Calculations on tetragonal Cr4NiGaS8 (space group I-4m2) with PBEsol yield a mean density of states in a window of roughly ±0.4 eV centred on E_F of 0.440 states/eV per atom, a spin polarisation near the Fermi level of 57.59 % and a maximum atom-resolved spin moment of 2.588 Bohr magnetons. With PBEsol, we obtain for cubic NbCo4Pt (space group F-43m) a mean density of states in a window of roughly ±0.4 eV centred on E_F of 1.387 states/eV per atom, a spin polarisation near the Fermi level of -54.98 % and a maximum atom-resolved spin moment of 1.225 Bohr magnetons. Calculations on neutral Zn(Cu) (site 2 of 3) in orthorhombic Cu5Zn6 (space group Immm) (Cu-rich environment, 33 atoms per supercell) with PET-OMat-S (machine-learned potential) yield a defect formation energy of 0.30 eV. Calculations on the (010) surface of Cs2TlAs (space group Amm2) (11.2 Å film) with MACE-MPA-0 (machine-learned potential) yield a specific surface energy of 0.18 J/m². With optPBE-vdW, we obtain for monoclinic BaCuSn (space group C2/m) a volume per atom of 30.2 Å^3/atom. With r²SCAN, we obtain for the (100) face of tetragonal Ta3Al2 (space group P4/mbm) (t_film = 6.9 Å) a ⟨d_NN⟩ of 2.613 Å, a film thickness (nucleus to nucleus) of 5.662 Å and a closest atom–atom distance of 2.547 Å. Calculations on the (11-20) face of hexagonal Y2CS (space group P6_3/mmc) (t_film = 7.3 Å) with r²SCAN yield a VBM depth below vacuum of 3.30 eV. With HSE06, we obtain for trigonal Mo2Al (space group P-3m1) a calculated electronic band gap of 0.00 eV. Calculations on Pb(Pd) (11-fold site) in Fe2P-type Pd2Ge (16.7% Pb substitution) with LDA yield a mean density of states in a window of roughly ±0.4 eV centred on E_F of 0.370 states/eV per atom. With r²SCAN, we obtain for Rb(Ba) in tetragonal BaAg3In4 (space group P4/mmm) (1 in every 4 substituted) a mean density of states in a window of roughly ±0.4 eV centred on E_F of 0.410 states/eV per atom. With r²SCAN+rVV10, we obtain for neutral Va(Cl) (site 3 of 4) in rhombohedral Li3CuCl4 (space group R3m) (32-atom simulation cell, with respect to the elemental phases) a defect formation energy of 5.13 eV. With PET-OMat-S (machine-learned potential), we obtain for NbW6CN6 (space group P3m1) a bulk modulus of 355 GPa.